formula, system, theory, remark, lower limit of log10 of the uptake rate on NiSi(010) over that on SiO2 at 150 °C, lower limit of log10 of the uptake rate on NiSi(010) over that on SiO2 at 250 °C, lower limit of log10 of the uptake rate on NiSi(010) over that on SiO2 at 350 °C, upper bound of the log10 uptake-rate ratio of NiSi(010) to SiO2 at 150 °C, upper bound of the log10 uptake-rate ratio of NiSi(010) to SiO2 at 250 °C, upper bound of the log10 uptake-rate ratio of NiSi(010) to SiO2 at 350 °C
"bare NiSi(010), in the setting Pnma, whose b is the shortest axis versus amorphous SiO2 with 4.1 OH per nm²", "initial uptake of RuO4 with no inhibitor, precursor at 10 Pa", transition-state theory on rev-vdW-DF2//r2SCAN+rVV10 (no better than guessing on published processes), "this method missed its lab check on sticking probabilities; first steps on ideal surfaces, not a film's selectivity; one patch of a glass that a learned potential made; the limits are for a further step that takes 1 s or no time; the slab has a lower form; this approach missed its lab check on selectivity; uptake on NiSi(010) may be too high", 12.2, 10.7, 9.6, 24.7, 23.1, 21.9